Simulation summary

At the DFT (r2SCAN) level, the (10-11) surface of FeRh4Si2 (space group R-3m) (10.4 Å film) shows a density of states within about 0.2 eV of the Fermi energy of 0.424 states/eV per atom, a DOS spin polarization near E_F of -10.66 % and a maximum local spin moment of 3.345 μB.
According to DFT (PBEsol), Ta₄W (space group I4/m) has a density of states within about 0.2 eV of the Fermi energy of 1.052 states/eV per atom.